Calculated properties

crystal; space group; case; theory; remark; result
RbAu3Te2; P-3m1; -; PBEsol+D3(BJ); doubtful: it relaxed to a cell whose proportions differ from the given one's by over 8%; softest optical mode frequency at q = 0 (negative if unstable) 25.53 cm-1
potassium sodium phosphide KNa₂P; No. 59; biaxial ε_∥ = +0.75%, (001) plane; GGA-PBEsol; -; softest optical mode frequency at q = 0 (negative if unstable) 48.46 cm-1
Sc2CoPd; P4/mmm; -; HSE06; -; softest optical mode frequency at q = 0 (negative if unstable) 129.3 cm-1
calcium ruthenium oxide CaRu₂O₆; No. 162; -; GGA-PBEsol; -; softest optical mode frequency at q = 0 (negative if unstable) 147.7 cm-1
BaNi₃ intermetallic; No. 166; ε_[0001] = +2%, uniaxial; PET-OMat-S (machine-learned potential); -; softest optical mode frequency at q = 0 (negative if unstable) 48.43 cm-1
magnesium cobalt silicide Mg₃Co₄Si₄; No. 217; -; MACE-MPA-0 (machine-learned potential); -; softest optical mode frequency at q = 0 (negative if unstable) 70.99 cm-1
Li2GeSiS4; Fmm2; -; r²SCAN; -; "softest optical mode frequency at q = 0 (negative if unstable) 59.14 cm-1; average ε_∞ 6.046; orientationally averaged refractive index in the long-wavelength limit 2.459"
ordered Mg₀.₅Zn₀.₅RhN; No. 123; -; GGA-PBEsol; -; softest optical mode frequency at q = 0 (negative if unstable) -25.88 cm-1